Computed values

Q: What does DFT (r2SCAN) give for InAlN2 (Cm)?
A: The calculated band gap E_g is 1.96 eV.
Measurements on Al0.5In0.5N (alloy, wurtzite, P63mc) find an optical gap of 2.56 eV (film, sputtered on sapphire, degenerate n-type 10^20-10^21 cm-3, Burstein-Moss shifted).